Computed values

[GGA-PBEsol] B11 TiAg (P4/nmm): density of states within about 0.4 eV of the Fermi level = 0.571 states/eV per atom
[GGA-PBEsol] Fe5 Si3 (Im-3m): formation energy = -0.5 eV per atom; vs experiment: Fe5 Si3 (P63/mcm): formation enthalpy -245 kJ/mol (298 K)